First-principles data

formula	symmetry	case	functional	result	lab value
hexagonal NbP	P-6m2	-0.75% biaxial strain in the (10-10) plane	r2SCAN	unit-cell edge length c 3.298 Å; mass per unit volume 6.491 g/cm^3; mean nearest-neighbor separation 2.532 Å; shortest Nb nearest-neighbour distance 2.532 Å; maximum first-shell bond length around niobium 2.537 Å; εzz (z normal to the (10-10) plane) 0.674 %	unstrained NbP (tetragonal, I41md): density 6.5 g/cm³ (298 K)
BaSrTi2O6	I4mm	+3% uniaxial strain along [100]	PBEsol	unit-cell edge length c 7.839 Å; mass per unit volume 5.576 g/cm^3; mean nearest-neighbor separation 2.103 Å; shortest O nearest-neighbour distance 1.887 Å; maximum first-shell bond length around oxygen 2.032 Å; mean lateral strain ε_lat -0.819 %	-
trigonal HfZrNbN3	P3m1	+2.4% biaxial strain in the (10-10) plane	PBE	unit-cell edge length c 15.99 Å; mass per unit volume 9.428 g/cm^3; mean nearest-neighbor separation 2.245 Å; shortest N nearest-neighbour distance 2.208 Å; maximum first-shell bond length around nitrogen 2.357 Å; εzz (z normal to the (10-10) plane) -1.963 %	-
tetragonal Na2TaBiO6	P4/mmm	+2% uniaxial strain along [100]	PBE	unit-cell edge length c 8.159 Å; mass per unit volume 6.388 g/cm^3; mean nearest-neighbor separation 2.172 Å; shortest Bi nearest-neighbour distance 2.036 Å; maximum first-shell bond length around bismuth 2.130 Å; mean lateral strain ε_lat -0.200 %	-